DFT results

Crystal; Symmetry; Case; Theory; Remark; Ionization energy [eV]
Al₆Sr₂O₁₁(010) surface; Pnnm; terminated by SrO₂ over Sr, from the bulk band edges; HSE06; -; 5.5
W₂NdRbO₈(001) surface; C2/c; terminated by O over O and O, from the bulk band edges; r2SCAN; 4f levels left out; 7.5
Al₄CON₂(110) surface; I4̄2m; terminated by Al₂N₂ over Al₂CO, from the bulk band edges; r2SCAN; -; 5.3
BiAg₃Y₂S₆(100) surface; C2/m; terminated by YAgS₂ over YAgS₂, from the bulk band edges; HSE06; -; 5.1